First-principles data

Within the learned potential PET-OMATPES, at its own relaxed structure and not DFT's, Mg4Zr5Ni6 (space group Amm2) is found to have a volume in a learned potential, at its own relaxed structure of 16.99 Å³ per atom, a formation energy in a learned potential, at its own relaxed structures of -0.305 eV per atom and an energy above rivals in a learned potential, at its own relaxed structures of 36 meV per atom.
Sr2RuCu3As4 (space group C222, No. 21) was studied in r²SCAN (remark: the magnetic order is undecided), where its net magnetic moment equals 0.00 μB/atom.